Calculated properties

| Crystal | Space group | Theory | Electron DOS mass mde [m_0] | Conduction band effective density of states Nc at room temperature [per cm³] | CB1–CB2 separation [eV] | Hole effective mass [m_0] | Hole density-of-states effective mass [m_0] | Effective density of states in the valence band at room temperature [per cm³] |
|---|---|---|---|---|---|---|---|---|
| Ag2SiP2 | I-42d, tetragonal | r²SCAN | 0.36 | 5.3e+18 | 0.91 | 0.28 | 0.29 | 3.8e+18 |